Relaxed structures from a DFT study of the reaction O-H* + Ta(NMe2)5 → O-Ta(NMe2)4* + HNMe2 (first ligand exchange) on hydroxylated wurtzite ZnO(0001), with 5.6 bridging OH per nm²

They can include metastable forms and reference structures, such as a clean host or a free molecule. Learned potentials proposed many of the starting structures, and made any amorphous part.

A slab (C8H35N4O54TaZn48), relaxed in r2SCAN+rVV10 with the first 54 atoms held:
150
Lattice="11.174 0 0 -5.587 9.677 0 0 0 30" pbc="T T F"
H 0.863 1.576 6
H 6.45 1.576 6
H 0.863 4.802 6
H 6.45 4.801 6
H 0.863 8.027 6
H 6.45 8.027 6
O 0.86 1.577 6.964
O 6.447 1.577 6.964
O 3.672 3.197 6.997
O 9.259 3.197 6.997
O 0.86 4.803 6.964
O 6.447 4.803 6.964
O -1.915 6.423 6.997
O 3.672 6.423 6.997
O 0.86 8.028 6.964
O 6.447 8.029 6.964
O -1.915 9.648 6.997
O 3.672 9.649 6.997
Zn 4.475 1.585 7.592
Zn 10.062 1.585 7.592
Zn 1.898 3.19 7.625
Zn 7.486 3.19 7.625
Zn -1.112 4.81 7.592
Zn 4.475 4.81 7.592
Zn -3.689 6.416 7.625
Zn 1.899 6.416 7.625
Zn -1.112 8.036 7.592
Zn 4.475 8.036 7.592
Zn -3.689 9.642 7.625
Zn 1.898 9.642 7.625
O 4.606 1.587 9.586
O 10.193 1.587 9.586
O 1.751 3.179 9.559
O 7.339 3.179 9.559
O -0.981 4.812 9.586
O 4.606 4.812 9.586
O 1.752 6.405 9.559
O 7.339 6.405 9.559
O -0.981 8.038 9.586
O 4.606 8.038 9.586
O -3.836 9.63 9.559
O 1.751 9.63 9.559
Zn 3.638 3.2 10.166
Zn 9.225 3.2 10.166
Zn -1.949 6.425 10.166
Zn 3.638 6.425 10.166
Zn -1.949 9.651 10.166
Zn 3.638 9.651 10.166
Zn 0.864 1.565 10.272
Zn 6.451 1.565 10.272
Zn 0.864 4.791 10.272
Zn 6.451 4.79 10.272
Zn 0.864 8.016 10.272
Zn 6.451 8.016 10.272
O 3.619 3.153 12.139
O 9.191 3.215 12.119
O 3.576 6.405 12.137
O -1.989 6.45 12.136
O -1.992 9.615 12.134
O 3.582 9.652 12.126
O 0.879 1.564 12.217
O 6.458 1.6 12.242
O 0.903 4.785 12.238
O 6.46 4.827 12.217
O 0.899 8.022 12.233
O 6.44 8.024 12.216
Zn 10.142 1.587 12.676
Zn -1.023 4.835 12.675
Zn 4.552 4.795 12.693
Zn 4.537 8.029 12.697
Zn 4.548 1.529 12.752
Zn -1.003 8.038 12.771
Zn 1.808 3.153 12.913
Zn 7.384 3.23 12.894
Zn 7.368 6.434 12.935
Zn -3.807 9.62 12.927
Zn 1.776 9.651 12.929
Zn 1.777 6.412 12.964
O 10.098 1.629 14.6
O 4.515 4.754 14.622
O -1.014 4.87 14.604
O 4.449 8.031 14.626
O 4.538 1.432 14.706
O -0.917 8.036 14.703
O 7.358 0.068 14.925
O 1.848 3.093 14.923
O 7.426 3.314 14.894
O 7.367 6.46 14.915
O -3.853 9.607 14.89
O 1.766 6.354 15.002
Zn 9.277 0.01 15.315
Zn 3.757 3.11 15.335
Zn -1.849 3.259 15.304
Zn 3.698 6.381 15.336
Zn -1.91 6.469 15.33
Zn 6.357 1.725 15.375
Zn 0.76 4.689 15.393
Zn 0.674 1.535 15.523
Zn -1.973 9.538 15.469
Zn 6.27 4.863 15.572
Zn 6.224 8.039 15.555
Zn 0.803 8.056 15.643
O 10.832 0.039 16.67
O 5.362 3.122 16.665
O -0.283 3.324 16.676
O 5.275 6.399 16.663
O -0.926 6.35 17.058
O -1.691 9.014 17.292
H 7.824 0.431 17.389
H -0.928 5.444 17.388
H 10.733 0.042 17.626
H 6.074 0.705 17.647
H 5.274 3.008 17.616
H -0.292 3.237 17.634
H 5.209 6.393 17.622
H 3.144 7.993 17.627
N 1.048 8.349 17.631
H 2.137 6.542 17.74
C 6.925 0.077 17.925
H 7.565 5.535 17.894
C 2.217 7.582 18.062
H -4.447 8.131 18.068
H 0.908 5.143 18.4
Ta -1.041 7.858 18.586
H 3.632 1.049 18.905
C -3.27 5.759 18.93
H 7.114 0.237 18.994
H -2.431 5.095 19.148
N -2.882 7.131 19.103
C -4.008 8.029 19.078
H 2.335 7.588 19.155
C 0.603 5.162 19.447
H -3.71 9.031 19.395
H 7.073 5.484 19.599
H 0.056 4.221 19.656
N -0.207 6.312 19.747
C 4.227 0.978 19.815
H 5.032 1.734 19.773
H 6.366 7.686 19.754
N -0.808 9.322 19.962
H 1.521 5.114 20.057
H 3.597 1.244 20.677
H 6.341 0.424 21.143
C -0.716 6.171 21.102
C 0.026 9.276 21.149
H -1.286 5.234 21.217
H 0.577 8.339 21.202
H -1.384 6.991 21.363
H 0.098 6.14 21.844
H -0.569 9.386 22.067

A slab (C8H35N4O54TaZn48), relaxed in r2SCAN+rVV10 with the first 54 atoms held:
150
Lattice="11.174 0 0 -5.587 9.677 0 0 0 30" pbc="T T F"
H 0.863 1.576 6
H 6.45 1.576 6
H 0.863 4.802 6
H 6.45 4.802 6
H 0.863 8.027 6
H 6.45 8.027 6
O 0.86 1.577 6.964
O 6.447 1.577 6.964
O 3.672 3.197 6.997
O 9.259 3.197 6.997
O 0.86 4.803 6.964
O 6.447 4.803 6.964
O -1.915 6.423 6.997
O 3.672 6.423 6.997
O 0.86 8.028 6.964
O 6.447 8.029 6.964
O -1.915 9.648 6.997
O 3.672 9.648 6.997
Zn 4.475 1.585 7.592
Zn 10.062 1.585 7.592
Zn 1.898 3.19 7.626
Zn 7.486 3.19 7.626
Zn -1.112 4.81 7.592
Zn 4.475 4.81 7.592
Zn -3.688 6.416 7.626
Zn 1.898 6.416 7.626
Zn -1.112 8.036 7.592
Zn 4.475 8.036 7.592
Zn -3.688 9.642 7.626
Zn 1.898 9.642 7.626
O 4.606 1.587 9.586
O 10.193 1.587 9.586
O 1.752 3.179 9.559
O 7.339 3.179 9.559
O -0.981 4.812 9.586
O 4.606 4.812 9.586
O 1.752 6.405 9.559
O 7.339 6.405 9.559
O -0.981 8.038 9.586
O 4.606 8.038 9.586
O -3.836 9.63 9.559
O 1.752 9.63 9.559
Zn 3.638 3.2 10.166
Zn 9.225 3.2 10.166
Zn -1.949 6.425 10.166
Zn 3.638 6.425 10.166
Zn -1.949 9.651 10.166
Zn 3.638 9.651 10.166
Zn 0.864 1.565 10.272
Zn 6.451 1.565 10.272
Zn 0.864 4.791 10.272
Zn 6.451 4.79 10.272
Zn 0.864 8.016 10.272
Zn 6.451 8.016 10.272
O 3.607 3.156 12.146
O 9.191 3.219 12.117
O 3.571 6.409 12.14
O -1.995 6.46 12.128
O -1.971 9.618 12.126
O 3.589 9.664 12.132
O 0.879 1.562 12.228
O 6.459 1.599 12.241
O 0.905 4.783 12.239
O 6.453 4.82 12.217
O 0.908 8.021 12.232
O 6.429 8.004 12.21
Zn 10.136 1.601 12.692
Zn -1.026 4.844 12.665
Zn 4.547 4.8 12.697
Zn 4.528 8.032 12.704
Zn 4.551 1.538 12.752
Zn -0.994 8.033 12.77
Zn 1.8 3.16 12.926
Zn 7.386 3.229 12.898
Zn 7.369 6.422 12.938
Zn -3.792 9.594 12.868
Zn 1.777 9.65 12.932
Zn 1.773 6.41 12.979
O 10.119 1.673 14.63
O 4.493 4.768 14.627
O -1.025 4.91 14.577
O 4.442 8.054 14.637
O 4.532 1.455 14.707
O -0.903 8.045 14.695
O -3.815 9.536 14.825
O 7.37 0.079 14.925
O 7.428 3.313 14.889
O 7.361 6.441 14.914
O 1.811 3.078 14.974
O 1.757 6.351 15.017
Zn 9.286 0.04 15.324
Zn 3.744 3.126 15.347
Zn -1.851 3.31 15.339
Zn 3.686 6.399 15.349
Zn -1.914 6.492 15.35
Zn 0.744 1.437 15.375
Zn 6.359 1.731 15.374
Zn 0.722 4.699 15.426
Zn 6.23 8.013 15.545
Zn -1.948 9.543 15.461
Zn 6.258 4.856 15.576
Zn 0.799 8.062 15.662
O 10.901 0.09 16.645
O 5.359 3.152 16.66
O 5.267 6.421 16.665
O -0.51 3.715 16.809
O -0.977 6.404 17.087
H -0.894 5.467 17.343
O -1.732 9.043 17.287
H 7.777 0.509 17.376
H -0.26 3.124 17.525
H 10.868 0.076 17.606
H 6.015 0.75 17.613
H 5.288 3.055 17.615
H 5.204 6.419 17.625
H 3.137 8.1 17.65
N 1.032 8.408 17.633
H 2.161 6.628 17.783
C 6.878 0.145 17.907
H 7.473 5.584 17.998
C 2.214 7.675 18.085
H -4.584 8.105 18.237
H 0.925 5.231 18.443
Ta -1.082 7.896 18.597
H 3.601 1.103 18.825
H 7.052 0.327 18.975
C -3.29 5.803 19.007
H -2.428 5.15 19.151
N -2.909 7.182 19.156
H 2.324 7.703 19.179
C -4.046 8.064 19.202
H -3.733 9.082 19.44
C 0.648 5.274 19.496
C 4.178 1.056 19.749
H 4.983 1.812 19.704
H 0.143 4.321 19.741
H 7.109 5.517 19.736
N -0.206 6.4 19.775
N -0.859 9.404 19.937
H 6.404 7.746 19.97
H 1.579 5.288 20.089
H 3.531 1.345 20.591
H 6.273 0.541 21.117
C -0.71 6.264 21.134
C -0.04 9.391 21.134
H 0.514 8.459 21.218
H -1.252 5.313 21.261
H -1.399 7.069 21.385
H 0.106 6.266 21.875
H -0.645 9.523 22.043

A slab (C8H35N4O54TaZn48), relaxed in r2SCAN+rVV10 with the first 54 atoms held:
150
Lattice="11.174 0 0 -5.587 9.677 0 0 0 30" pbc="T T F"
H 0.863 1.576 6
H 6.45 1.576 6
H 0.863 4.802 6
H 6.45 4.801 6
H 0.863 8.027 6
H 6.45 8.027 6
O 0.86 1.577 6.964
O 6.447 1.577 6.964
O 3.672 3.197 6.997
O 9.259 3.197 6.997
O 0.86 4.803 6.964
O 6.447 4.803 6.964
O -1.915 6.423 6.997
O 3.672 6.423 6.997
O 0.86 8.028 6.964
O 6.447 8.029 6.964
O -1.915 9.648 6.997
O 3.672 9.649 6.997
Zn 4.475 1.585 7.592
Zn 10.062 1.585 7.592
Zn 1.898 3.19 7.625
Zn 7.486 3.19 7.625
Zn -1.112 4.81 7.592
Zn 4.475 4.81 7.592
Zn -3.689 6.416 7.625
Zn 1.899 6.416 7.625
Zn -1.112 8.036 7.592
Zn 4.475 8.036 7.592
Zn -3.689 9.642 7.625
Zn 1.898 9.642 7.625
O 4.606 1.587 9.586
O 10.193 1.587 9.586
O 1.751 3.179 9.559
O 7.339 3.179 9.559
O -0.981 4.812 9.586
O 4.606 4.812 9.586
O 1.752 6.405 9.559
O 7.339 6.405 9.559
O -0.981 8.038 9.586
O 4.606 8.038 9.586
O -3.836 9.63 9.559
O 1.751 9.63 9.559
Zn 3.638 3.2 10.166
Zn 9.225 3.2 10.166
Zn -1.949 6.425 10.166
Zn 3.638 6.425 10.166
Zn -1.949 9.651 10.166
Zn 3.638 9.651 10.166
Zn 0.864 1.565 10.272
Zn 6.451 1.565 10.272
Zn 0.864 4.791 10.272
Zn 6.451 4.79 10.272
Zn 0.864 8.016 10.272
Zn 6.451 8.016 10.272
O 3.591 3.197 12.12
O 9.163 3.207 12.142
O -2.026 6.426 12.118
O 3.556 6.437 12.141
O -1.96 9.619 12.121
O 3.63 9.67 12.117
O 0.904 1.541 12.239
O 6.476 1.59 12.211
O 6.449 4.773 12.23
O 0.881 8.033 12.238
O 6.463 8.015 12.221
O 0.883 4.806 12.258
Zn 4.567 1.574 12.682
Zn 10.155 1.61 12.691
Zn -1.053 4.831 12.686
Zn 4.54 4.821 12.691
Zn -1.032 8.003 12.743
Zn 4.555 8.039 12.691
Zn 1.797 3.168 12.903
Zn 7.343 6.389 12.93
Zn -3.748 9.588 12.927
Zn 1.811 9.666 12.891
Zn 7.352 3.175 12.998
Zn 1.763 6.44 12.986
O 4.514 1.6 14.586
O -0.966 1.695 14.637
O -1.073 4.898 14.617
O 4.44 4.857 14.614
O 4.527 8.071 14.62
O -1.044 7.907 14.669
O 7.519 0.045 14.839
O 1.786 3.126 14.946
O 7.264 6.363 14.911
O -3.675 9.53 14.925
O 7.367 3.175 15.006
O 1.708 6.464 15.077
Zn 9.367 0.056 15.307
Zn 3.714 3.189 15.305
Zn -1.882 3.265 15.316
Zn 0.827 1.432 15.363
Zn 0.726 4.744 15.371
Zn -2.031 6.434 15.393
Zn 3.673 6.48 15.354
Zn -1.731 9.617 15.423
Zn 6.267 7.995 15.546
Zn 0.74 8.252 15.506
Zn 6.192 4.78 15.571
Zn 6.233 1.517 15.663
O -0.146 9.625 16.624
O 10.949 0.097 16.664
O 5.195 3.264 16.702
O 5.223 6.486 16.732
O -0.451 3.787 16.815
H -1.193 5.162 17.204
O -1.692 6.023 17.362
H -3.501 8.58 17.452
H 10.885 0.081 17.623
H -0.143 3.249 17.551
H 5.033 3.244 17.648
H 7.757 3.272 17.723
H 5.073 6.51 17.681
H -1.77 8.679 17.875
H 1.496 6.669 17.978
H 0.213 7.891 18.114
H 7.054 4.789 18.287
C -2.783 8.673 18.287
C 7.542 3.868 18.623
C 0.874 7.238 18.689
H -2.949 9.664 18.735
H 9.675 2.302 19.053
H 6.822 3.3 19.231
H 6.087 7.711 19.235
N -2.977 7.634 19.272
H 1.541 7.891 19.269
N 8.749 4.162 19.363
Ta -1.795 6.034 19.417
N 0.148 6.344 19.575
C 9.399 2.982 19.875
C -4.248 7.765 19.948
H 1.728 5.001 19.963
H -0.87 3.246 20.424
C 1.031 5.661 20.498
H -4.324 8.737 20.458
H 8.744 2.414 20.552
H 6.794 6.978 20.693
H 1.634 6.382 21.067
H 0.459 5.062 21.207
N -2.04 5.96 21.438
H -0.926 7.736 21.637
H 7.917 4.273 21.673
C -1.537 7.064 22.239
C -2.809 5.064 22.271
H -2.362 7.649 22.671
H 7.556 5.6 22.791
H -2.187 4.605 23.055
H -0.925 6.699 23.078
